DFT results

CdZn3S3Se in R3m, #160 | DFT (PBEsol) | lowest q = 0 optical phonon frequency ν_opt (minus sign if imaginary) 41.39 cm⁻¹
In2Ga5P4As3 in Cm | PET-OMAD-S (machine-learned potential) | mean atomic volume 22.6 A^3/atom
WO2Cl2 in Cmcm, #63 | rVV10 | mean atomic volume 20.9 A^3/atom
HgSbAs in R3m | PET-OMat-S (machine-learned potential) (remark: doubtful: it relaxed to a cell whose proportions differ from the given one's by over 8%) | mean atomic volume 30.8 A^3/atom
ordered Sn0.2Si0.3Ge0.5 in R3m, #160 | DFT-LDA | C44 43.63 GPa | Poisson's ratio from the Hill-averaged bulk and shear moduli 0.229 | HV (empirical estimate) 6.982 GPa | longitudinal sound speed in the polycrystalline material 5.169 km/s | transverse sound velocity vt of the polycrystalline aggregate 3.066 km/s | Debye temperature (elastic) 354.9 K
TaZr3Mo3Al in R3 | PET-OMAD-S (machine-learned potential) | lowest q = 0 optical phonon frequency ν_opt (minus sign if imaginary) 108.7 cm⁻¹
Ga4Te2SeS in R3m, #160 | N12 | hole conductivity effective mass (directional harmonic mean) 0.372 mₑ
BaSrZn2SiSn in P3m1, #156 | PET-MAD-S 1.6 (machine-learned potential) | heat of formation -0.56 eV/atom
ordered Mg0.75Zn0.25O in P4/nmm, #129, -2.25% biaxial strain in the (001) plane | r2SCAN meta-GGA | strain along the (001) plane normal 1.786 %
MgZnGeO4 in Imma, #74, on the lattice of MgZnSnO4 | DFT (PBEsol) | calculated band gap 1.76 eV
Ru3CN2 in Amm2, #38 | LAK (remark: doubtful: it includes the strain energy of another functional's geometry) | heat of formation 0.62 eV/atom
SrB2Te4 in Cccm | r2SCAN meta-GGA (remark: without LO-TO splitting) | maximum zone-center phonon frequency (no LO-TO splitting) 643 cm⁻¹
Cu2SiTe3 in Imm2, #44 | DFT (PBEsol) | electronic density of states near the Fermi level (within about 0.2 eV) 0.139 states/eV per atom
BeCdSeTe in Pmm2, #25 | DFT (PBEsol) | calculated direct gap Eg,dir 0.992 eV
AuZn4 in Immm, #71, on the lattice of AuAg4 | HSE06 hybrid DFT | electronic density of states near the Fermi level (within about 0.2 eV) 0.301 states/eV per atom
C54 TiGe2 | GAM | heat of formation -0.52 eV/atom
ZnP2 in I4_122, #98 | PBEsol on HSE06 bands + spin-orbit coupling | one-third of the trace of the electron mobility tensor at 300 K 364.9 cm²/Vs | electron mobility in the ab plane at 300 K 199.9 cm²/Vs | μn (∥ c, T = 300 K) 694.8 cm²/Vs | directionally averaged hole mobility at 300 K 540.0 cm²/Vs | μh in the basal plane at 300 K 459.4 cm²/Vs | μh,c (300 K) 701.0 cm²/Vs; vs lab value: ZnP2 (α, tetragonal, P41212): electron mobility = 1800 cm²/(V s); ZnP2 (β, monoclinic, P21/c): hole mobility = 20 cm²/(V s)
ordered In0.5Al0.5Sb in I-42d, #122 | r2SCAN meta-GGA | calculated band gap 0.99 eV
WNbO4 in Imm2, #44 | DFT (PBEsol) | electronic density of states near the Fermi level (within about 0.2 eV) 0.357 states/eV per atom
TiRhIrIn in F-43m, #216 | r2SCAN meta-GGA | mean atomic volume 15.7 A^3/atom
Na2PtI4Br2 in P-1, #2 | r2SCAN+D3(BJ) | heat of formation -1.06 eV/atom
ZrVBr6 in P-31m, #162, at 3 GPa | PBEsol+DMFT | largest long-lived d-shell local moment in the paramagnetic state 2.896 Bohr magnetons | largest instantaneous d-electron local moment 3.043 Bohr magnetons
LiCuInAlTe4 in I-4, +1% uniaxial strain along [110] | DFT (PBEsol) (remark: doubtful) | mean clamped-ion dielectric constant 9.127 | n_avg (long-wavelength limit, mean over directions) 3.021
SrMg7O8 in P3m1, #156 | r2SCAN+D3(BJ) | mean atomic volume 12.7 A^3/atom